{"compound": "Y5Cd4Al", "space_group": "P4/mmm", "method": "DFT-r2SCAN", "volume per atom [Å^3/atom]": 25.6}